crystal	symmetry	case	method	remark	result
fluorite PtAl2(110) roughened by a half-monolayer strip of its own atoms between two straight steps	-	about 11.8 Å between adjacent steps, 99 Å² simulation cell area	r²SCAN + Boltzmann transport	this method missed its lab check on pure metals	degree of diffuse electron scattering, 1 - p (0 when purely specular) 0.617; resistivity size-effect coefficient per surface, Δρ × t, thick-film limit, average over current directions 8.97 μΩ cm nm; Δρ$_{∥}$·t per surface in the large-thickness limit (current parallel to the steps, along [1$\bar{1}$0]) 6.18 μΩ cm nm; thick-film resistivity increase times thickness per surface for current along [001], perpendicular to the steps 11.73 μΩ cm nm
IGZO (InGaZnO$_{4}$)	#10	Pt$_{Ga}$, chemically ordered cations, lowest-energy relaxed structure in each charge state	DFT-r2SCAN	not checked against measurements	relaxation volume in charge state 0 6.2 Å3